amorphous mixed oxide of indium, gallium and zinc in the atomic proportions 5:1:6, O atom (bonded to 1 In and 3 Zn at 1.96 to 2.34 Å), no defects, quench #3 by r2SCAN with semicore states (remark: such values missed their lab check; a learned potential made the glass) => ¹⁷O quadrupolar coupling constant C_Q -1.96 MHz
InGaZnO₄ in a low-density amorphous state at 5.53 g/cm³, Ga atom (bonded to 4 O at 1.79 to 1.93 Å), no defects, quench #5 by r²SCAN (remark: such values missed their lab check; a learned potential made the glass) => ⁷¹Ga C_Q 25.7 MHz, EFG tensor asymmetry 0.80
amorphous SiO2 with 4.1 OH per nm², carrying the product of O-H* + MoCp2H2 → O-MoH(C5H5)2* + H2, reaction MoH(C5H5)2* + H2 → MoH2(C5H5)2* + H* (with that H on an atom that held the fragment), 1.45 nm² supercell, gas pressure 10 Pa by transition-state theory on ωB97M-V//r2SCAN+rVV10 (remark: not checked against measurements; an approximate top, which may be no true saddle; one patch of a glass that a learned potential made; the precursor's own reaction is doubtful; the slab has a lower form) => Arrhenius activation energy for reaction from the adsorbed state (250 °C) 1.26 eV, log10(k/s⁻¹) from the adsorbed state at 250 °C -0.5, log10 of forward reaction events per site per second at 250 °C, disregarding the reverse reaction -8.0
gaseous TeF5, name: tellurium pentafluoride by ωB97M-V//ωB97X-D3(BJ) => adiabatic electron affinity EA_ad 5.28 eV
Mo substituting for one Si atom at a depth of 2.7 Å in Si-terminated IrSi(011), shortest axis b, longest axis c by RPBE on rescaled rev-vdW-DF2 geometries (remark: the same calculation in rev-vdW-DF2 missed its lab check on pure metals; a whole plane shifted sideways, so it may depend on the slab's size) => Mo_Si defect formation energy with chemical potentials from solid Mo and solid Si 1.93 eV
Ta (space group Im3̄m), [111] tensile test under a steady hydrostatic tensile preload of 2 GPa, otherwise free to deform, stress and strain zeroed after preloading by r²SCAN => transverse strain ε⊥ orthogonal to [11̄0] and the load under an applied tensile strain of 1% -0.3 %, transverse strain ε⊥ orthogonal to [11̄0] and the load under an applied tensile strain of 2.5% -0.8 %, transverse strain ε⊥ orthogonal to [11̄0] and the load under an applied tensile strain of 5% -1.6 %, transverse strain ε⊥ orthogonal to [11̄0] and the load under an applied tensile strain of 7.5% -2.4 %, transverse strain ε⊥ orthogonal to [11̄0] and the load under an applied tensile strain of 8.8% -2.9 %
Al vacancy on Al/Ni-terminated D513 Ni2Al3(01-11), lowest-energy termination, no surface reconstruction by PBEsol + transition-state theory with r2SCAN vibrations (remark: the same calculation in r2SCAN missed its lab check on pure metals' adatoms; its lowest form is Ni vacancy plus Ni on Al's site; a lower form of the defect may exist; this ideal face wouldn't be stable in equilibrium) => log10 of the defect diffusivity along [100] in cm²/s at 300 °C -7.6, lg(δD) for surface mass transport parallel to [100], δD in cm³/s, T = 100 °C, stoichiometric crystal -36.7, lg(δD) for surface mass transport parallel to [100], δD in cm³/s, T = 300 °C, stoichiometric crystal -26.9, lg(δD) for surface mass transport parallel to [100], δD in cm³/s, T = 400 °C, stoichiometric crystal -24.2
homogeneous gas reaction in which BBr₃ and AlCl₃ swap ligands to yield BBr₂Cl and AlBrCl₂ by transition-state theory with Eckart tunneling on r2SCAN-D4//ωB97X-D3(BJ) (remark: not checked against measurements; overstated, as the saddle lies below the reactants) => log₁₀ of the rate coefficient in cm³ molecule⁻¹ s⁻¹ at 100 °C in the high-pressure limit -11.8, log₁₀ of the rate coefficient in cm³ molecule⁻¹ s⁻¹ at 200 °C in the high-pressure limit -12.4, log₁₀ of the rate coefficient in cm³ molecule⁻¹ s⁻¹ at 300 °C in the high-pressure limit -12.9, log₁₀ of the rate coefficient in cm³ molecule⁻¹ s⁻¹ at 400 °C in the high-pressure limit -13.1
an extra K atom in amorphous GeO2, charge +1, mean over cells by r2SCAN+rVV10 on r2SCAN geometries (remark: not checked against measurements; a learned potential made the glass) => overall barrier to travel 10 Å from the most stable position 0.56 eV
step Hf(N(CH₃)₂)(NH)* → Hf(NH)* + N(CH₃)₂* on the Hf/N-terminated HfN(100) surface by r2SCAN+rVV10//rev-vdW-DF2 (remark: this method puts whole depositions too far uphill; the program warned about an electronic state) => ΔE_rxn (species adsorbed separately) 1.16 eV
C (space group Fd-3m), Cu on C's site, neutral, 3 unpaired electrons, 1e20 defects/cm³ by PBEsol (partly with r2SCAN force constants) + T-matrix and Boltzmann transport (remark: the same calculation in r2SCAN missed its lab check; leaves out scattering by the defect's spin or reorientation; from a small supercell, whose images affect the defect strongly) => κL (300 K, defect mass perturbation only) 643 W m⁻¹ K⁻¹, lattice thermal conductivity at 300 K with defect scattering from force-constant changes only 897 W m⁻¹ K⁻¹
reaction cyclo[CCHCHCHCH]* → CHCHCHCCH* on Si-terminated MnP-type RhSi(011) (axes b < a < c) by r2SCAN+rVV10//rev-vdW-DF2 (remark: the same calculation in rev-vdW-DF2 missed its lab check) => barrier height from the adsorbed reactant to the transition state 1.47 eV